Computed values

With rVV10, we obtain for tetragonal Sc2TiGaC (space group P4/mmm) a density of states within about 0.2 eV of the Fermi level of 0.494 states/eV per atom.
Calculations on rhombohedral In2Al2NSb3 (space group R3m) with DFT (r2SCAN) yield a density of states within about 0.2 eV of the Fermi level of 0.133 states/eV per atom.
Calculations on cubic HgNi (space group Pm-3m) (keeping the AuNi lattice) with DFT (PBEsol) yield a density of states within about 0.2 eV of the Fermi level of 0.546 states/eV per atom, a mean Fermi velocity of 6.031 10⁵ m/s and a largest spin moment on one atom of 0.000 μB.
With WC, we obtain for hexagonal PdNi5 (space group P-6m2) a density of states within about 0.2 eV of the Fermi level of 2.027 states/eV per atom, a spin polarisation near the Fermi level of -81.66 % and a largest spin moment on one atom of 0.731 μB.
Calculations on orthorhombic BaSrAg4Ge2Si2 (space group Amm2) (+4.5% (001) biaxial strain) with DFT (PBEsol) yield a density of states within about 0.2 eV of the Fermi level of 0.354 states/eV per atom and a mean in-plane stress, positive in tension of 4.176 GPa.
Calculations on tetragonal PdNi3Ge2 (space group P4mm) with HISS yield a density of states within about 0.2 eV of the Fermi level of 0.128 states/eV per atom.
With rev-vdW-DF2, we obtain for hexagonal Ba2PdAuP2 (space group P-6m2) (at p = 4 GPa) (remark: doubtful: the average over energy may be far from the value at the Fermi level itself, and can even change the other way) a density of states within about 0.2 eV of the Fermi level of 0.221 states/eV per atom.
With hybrid DFT (HSE06), we obtain for cubic RhNiIn2 (space group Fm-3m) a density of states within about 0.2 eV of the Fermi level of 0.450 states/eV per atom and a mean Fermi velocity of 7.704 10⁵ m/s.